interstitial C segregated to the RuAl(110)/TiN(111) interface with Ti termination of the TiN, A = 1.64 nm² per solute, coincidence lattice of 13:21 surface meshes, azimuthal rotation 11.3°, TiN strained by 1.7% and -1.2%
functional: DFT (PBEsol)
remark: not checked against measurements; an idealized interface, with no sites tried inside the TiN
ΔE_seg for the preferred segregation site, vs an interstitial site in bulk RuAl (<0 = bound): -1.72 eV

interstitial N at the Σ9 symmetric tilt grain boundary (221)[1-10] in RuAl (CsCl prototype), A = 0.80 nm² per solute
functional: RPBE
remark: not checked against measurements
ΔE_seg for the preferred segregation site, vs an interstitial site in bulk RuAl (<0 = bound): -0.65 eV